Calculations on BiCa₂Br (R3̄m) (-1% uniaxial deformation along [0001]) with HSE06 yield an atomic volume of 33 A^3/atom.

Calculations on GdGa3O6 (C2/m) with HSE06 yield an atomic volume of 13 A^3/atom.

Calculations on InNiRhY (Imm2) with SG4 yield an atomic volume of 17 A^3/atom.

Calculations on Pt₂Ta (Immm) with PBEsol yield a bulk resistivity at room temperature of 12 uOhm cm.

With LDA, we obtain for CaRbAs (P4/nmm) a formation enthalpy of -0.9 eV atom⁻¹.

Calculations on Ga₂SbBi (I4̄2d) (using the In₂SbBi cell parameters) with r2SCAN yield an electronic density of states near the Fermi level (within about 0.2 eV) of 0.068 states/eV per atom.

Calculations on InGa2AlP2As2 (Cm) with r2SCAN yield a computed Eg of 1.4 eV.

With WC, we obtain for Sr2Au2ZnSi5 (Amm2) (+1% uniaxial strain along [100]) an electronic density of states near the Fermi level (within about 0.2 eV) of 0.362 states/eV per atom, a strain energy per atom of 0.360 meV atom⁻¹ and a uniaxial stress (tension positive) of 0.702 GPa.

Calculations on Sc3GaAl3Ge2 (P-62m) with PET-OMAD-S (machine-learned potential) yield a c44 of 51.14 GPa, a Poisson's ratio from the Hill-averaged bulk and shear moduli of 0.293, a longitudinal wave velocity of the polycrystalline aggregate of 5.571 km s⁻¹, a polycrystalline transverse sound velocity of 3.016 km s⁻¹ and a Debye temperature from elastic wave velocities of 385.6 K.

With PBEsol, we obtain for ZrHfCa₂P₄ (P2/m) (using the Sr₂HfZrP₄ cell parameters) an electronic density of states near the Fermi level (within about 0.2 eV) of 0.148 states/eV per atom.

With optB88-vdW, we obtain for Pt₂SnS₄Se₂ (P3m1) a computed Eg of 0.5 eV.

Calculations on Sn₂Co₂Ni (P6̄m2) with HSE12 (remark: not the ground state; doubtful) yield an atomic volume of 17 A^3/atom.

With PBEsol, we obtain for SnCr₂MnO₆ (R3) a largest single-site spin moment (m_max) of 4.066 Bohr magnetons.

With MACE-MPA-0 (machine-learned potential), we obtain for Au₂Nb₃ (I4/mmm) (ε_biax = +2.4% in the (001) plane) a strain energy per atom of 16.71 meV atom⁻¹ and a direction-averaged in-plane stress σip (positive for tension) of 5.982 GPa.

Calculations on Cd₈S₆SeTe (R3m) (+2% uniaxial deformation along [0001]) with PET-OMAD-S (machine-learned potential) (remark: without LO-TO splitting) yield a highest optical phonon frequency at Γ of 286 cm⁻¹.

With evGW0@r2SCAN, we obtain for AuScGe (F4̄3m) (-1.6% uniaxial deformation along [111]) a computed Eg of 0.3 eV.